First-principles data

r2SCAN+rVV10 gives RuO4 adsorbed on a full inhibitor layer of ethanol (bound by EtOH → C2H5O* + ½ H2; 6.7 per nm²), less one molecule per cell, on bare TiN(100) (1.78 nm² cell) a nearest-neighbor distance from the molecule's O to surface Ti of 1.72 Å, a height of the precursor's Ru relative to the undisturbed layer's topmost non-H atom of -2.1 Å and a Bader net charge of the adsorbate of -1.88 e.

r2SCAN+rVV10 predicts that HfF<sub>4</sub> adsorbed on Ru(0001) precovered with 1 ML H in fcc hollows (non-dissociative adsorption, θ = 0.99 nm⁻²) (remark: not checked against measurements) has an adsorption energy, defined as E(adsorbate/surface) − E(surface) − E(free adsorbate) of -0.44 eV.

r2SCAN+rVV10 gives zincblende Al<sub>0.75</sub>Sc<sub>0.25</sub>N with 12.5% B cation substitution (unstressed, disorder represented by a single Al<sub>30</sub>Sc<sub>12</sub>B<sub>6</sub>N<sub>48</sub> quasirandom cell) an average AIM (Bader) charge of Al of 2.48 e, an average AIM (Bader) charge of Sc of 1.88 e, an average AIM (Bader) charge of B of 2.21 e and an average AIM (Bader) charge of N of -2.30 e.

r²SCAN gives NaCl-type Al<sub>0.75</sub>Sc<sub>0.25</sub>N with Gd substituting 12.5% of the cations (unstressed, disorder represented by a single Al<sub>30</sub>Sc<sub>12</sub>Gd<sub>6</sub>N<sub>48</sub> quasirandom cell) (remark: not checked against measurements) a cell length a of 4.350 Å.

HSE06 ΔSCF on r2SCAN geometries predicts that the O atom (of those within 4 Å) whose 1s level changes most at an O vacancy holding one H (charge +1) in amorphous oxide with a metal composition of In:Ga:Zn = 1:3:2 (remark: not checked against measurements; a learned potential made the glass; without the cell's charged background, about 0.2 eV higher per unit of positive charge) has a site-averaged O 1s CLS (17 sites, site BE minus mean O BE in the defect-free film) of 0.42 eV, a lowest O 1s core-level shift among 17 sites, relative to the mean O 1s binding energy of the defect-free film of -0.58 eV, an E<sub>b</sub>(O 1s, highest of 17 sites) − E<sub>b</sub>(O 1s, defect-free film mean) of 1.19 eV, a mean O 1s binding-energy shift of the 5 sites coordinated by 2 Ga and 1 Zn, referenced to the mean for O in the defect-free film of 0.14 eV and an O 1s BE shift vs. the defect-free film's O mean (average of the 3 sites with 3 Ga as bonded neighbors) of 0.69 eV.

scalar-relativistic r2SCAN gives the mercury–lead neutral-atom pair in isolation (lowest-energy electronic state found) an energy difference ΔE between the second-lowest and lowest electronic configurations found at a separation of 2.2 Å of 0.93 eV, an energy difference ΔE between the second-lowest and lowest electronic configurations found at a separation of 2.4 Å of 0.95 eV, an energy difference ΔE between the second-lowest and lowest electronic configurations found at a separation of 2.6 Å of 0.78 eV and an energy difference ΔE between the second-lowest and lowest electronic configurations found at a separation of 2.8 Å of 0.57 eV.

HSE06 on r2SCAN geometries gives an O atom (bonded to 3 Zn; 3.57 Å from the defect) at an O vacancy (charge 0; the missing O was bonded to 2 In and 1 Zn; nearest metals In at 1.7 Å, Zn at 1.7 Å, In at 1.8 Å, Zn at 3.4 Å and Zn at 3.5 Å) in amorphous In-Zn-O with In:Zn = 1:1 (remark: such values missed their lab check; a learned potential made the glass) a ¹⁷O quadrupole coupling C_Q (eQV_zz/h) of 4.08 MHz.

ωB97X-D3(BJ) gives the transition state of the gas-phase reaction Al(CH3CH(CH3)O)(CH3)2 + Si(NH2)4 → Al(CH3)2(NH2) + Si(NH2)3(OCH(CH3)2) (singlet path, step 2 of 2; second reactant: a molecular model of an amino group; surface modeled: silicon nitride) a separation of the silicon and oxygen atoms between which the reaction forms a bond of 1.72 Å and a Mayer bond order (MBO) of the Si–O bond created during the reaction of 0.84.

r2SCAN + transition-state theory predicts that hydrogen interstitial defect in amorphous In-Ga-Zn oxide of metal composition In:Ga:Zn = 2:3:1 (simulation cell of 174 atoms, sample ID 6) (remark: a learned potential made the glass; the activation energy is too high, to judge by measurements) has a log10 of the effective defect diffusivity in cm²/s at 100 °C, Fermi level at the conduction band minimum, including trapping at charge -1 of -20.4, a log10 of the effective defect diffusivity in cm²/s at 200 °C, Fermi level at the conduction band minimum, including trapping at charge -1 of -16.5, a log10 of the effective defect diffusivity in cm²/s at 300 °C, Fermi level at the conduction band minimum, including trapping at charge -1 of -14.0 and a log10 of the effective defect diffusivity in cm²/s at 400 °C, Fermi level at the conduction band minimum, including trapping at charge -1 of -12.3.

r2SCAN + Boltzmann transport with a constant mean free path gives TaReSi [Ima2] (r²SCAN geometry, c < a < b setting) (remark: not checked against measurements) a three-axis-averaged transverse orbital Δρ/ρ(0) at Bℓ = 100 T nm (ℓ the mean free path) of 1.4 %, a three-axis-averaged transverse orbital Δρ/ρ(0) at Bℓ = 1000 T nm (ℓ the mean free path) of 50 %, an orbital contribution to the longitudinal magnetoresistance at Bλ = 100 T nm, averaged over x, y and z of 0.34 % and an orbital contribution to the longitudinal magnetoresistance at Bλ = 1000 T nm, averaged over x, y and z of 7.2 %.

r2SCAN+SOC gives MnP-type iridium monosilicide [Pnma] (remark: not checked against measurements; the lattice has imaginary phonons at 295 K in one or more functionals) a combined area of the spin-up and spin-down Fermi surfaces of 17.6 Å⁻², an average Fermi velocity of 4.71 ×10⁵ m/s and an electronic density of states at the Fermi energy, N(E<sub>F</sub>) of 0.338 states/(eV atom).

scalar-relativistic PBE0 gives an isolated pair of neutral Ne and Re atoms (lowest electronic state found, classical scattering by the repulsive part of the potential, by centre-of-mass energy) (remark: not checked against measurements) a momentum-transfer cross section at 100 eV of 3.33 Å², a momentum-transfer cross section at 300 eV of 1.97 Å², a momentum-transfer cross section at 1000 eV of 1.04 Å² and a momentum-transfer cross section at 3000 eV of 0.519 Å².

PBEsol on r2SCAN+rVV10 geometries predicts that Ta impurity replacing Hf at the 180° DW on (010) in the polar o-phase (Pca2_1) of Hf<sub>0.5</sub>Zr<sub>0.5</sub>O<sub>2</sub> (wall preserving the tetragonal pattern and polar-layer registry, alternating cation layers stacked along c, defect of charge +1 at (0, 0, 0) in the nonpolar parent cell, one per 53 Å² of wall, oxygen shifting only within its metal tetrahedron as the wall advances) (remark: not checked against measurements) has an intrinsic domain-wall motion barrier (no defect) for the same wall area of 0.127 eV.

HSE06 on r2SCAN geometries predicts that a Zn atom (bonded to 4 O at 1.84 to 2.06 Å) in a-InGaZnO<sub>4</sub> (sample 1, generated by quenching, no defect introduced) (remark: such values missed their lab check; a learned potential made the glass) has a ⁶⁷Zn C_Q of -29.0 MHz.

r2SCAN+rVV10 predicts that pseudomorphic Au/Zn(0001) (2 ML coverage) has a work function, φ of 5.37 eV, a nearest-neighbor distance from the first layer to substrate Zn of 2.77 Å, a first-layer Bader charge per atom of -0.08 e, an absolute Hirshfeld spin moment per atom of the top layer of 0.00 μ_B and a d-band centre of the outermost atomic layer, referenced to the Fermi energy of -4.06 eV.

r²SCAN predicts that P on Si's site next to interstitial H in alpha-quartz SiO2 [P3221] (charge 0, C1 symmetry, local vibrational mode: the 4th highest of 6, in a phonon gap) has a mode kinetic energy fraction on the smaller contributor of 2 nearby Si atoms of 0.05 and a proportion of the vibrational mode's kinetic energy localised on the hydrogen of the defect of 0.04.